Task: estimate the TASK result for N replacing O near the interface of an amorphous Al2O3 layer on amorphous InGa3Zn2O8 (in the amorphous InGa3Zn2O8, 0.2 Å away from interface 1) (remark: one site in one model; a metastable level in HSE06; the glass itself may hold the carrier; the same calculation in HSE06 missed its lab check).
Answer: E(+1/0) − E_V, with E_V of amorphous InGa3Zn2O8 0.39 eV

Q: What does HSE06 give for an O vacancy with 2 N in place of 2 O beside it near the interface of amorphous HfO2 on amorphous InGa3Zn2O8 (0.2 Å into the amorphous HfO2 from interface 1) (remark: one site in one model; a nearby site is lower; a lower state of another sort isn't counted; includes a wider rearrangement of the stack; this method missed its lab check)?
A: The E(+6/+5) − E_V, with E_V of amorphous InGa3Zn2O8 is 1.26 eV.